Simulation summary

Compound & Space group & Case & Theory & Density of states within about 0.4 eV of the Fermi energy [states/eV per atom] \\
\hline
SrAgZn₂In & C2, monoclinic & Pd_{Ag}, 1 out of 5 & vdW-DF3-opt2 & 0.509 \\
Nb₂GaC MAX phase & P6₃/mmc, hexagonal & Hf_{Nb}, 1 out of 16 & LDA & 0.404 \\
Pd12In3Sb & P4/mmm & - & rev-vdW-DF2 & 0.652 \\
Zr₄GaGeC₂ & P6̄m2, hexagonal & - & PBEsol & 0.334 \\
ScZrBi & I4/mmm, tetragonal & neutral Biᵢ, cell size N_atoms = 30 & BEEF-vdW & 0.810 \\
orthorhombic CaMoO₃ & - & Sb_{Ca}, x_Sb = 12.5% & r2SCAN+SOC & 0.505 \\
Ba₃In₅ & P6₃/mmc, hexagonal & neutral Vac_{Ba} (14-fold site), cell size N_atoms = 32 & PBEsol & 0.578 \\
Ca₂HfZrSb₄ & P2/m, monoclinic & As_{Sb} (next to 3 Ca, 1 Hf and 2 Zr), 1 out of 16 & v2-sregTM & 0.250 \\
C15 NbCo2 & Fd-3m & Rh substituting for Co, 1 in 16 & rMS-RPBEl & 1.427 \\
MoCr₂ & Fd3̄m, cubic & W_{Cr}, 1 out of 16 & vdW-DF-C09 & 1.285 \\
PtAu₃ & Pmmm, orthorhombic & - & r²SCAN & 0.385 \\
Pt₅Se₈Te₂ & P3m1, trigonal & Sb_{Se} (site 5 of 8), 1 out of 24 & rVV10 & 0.337 \\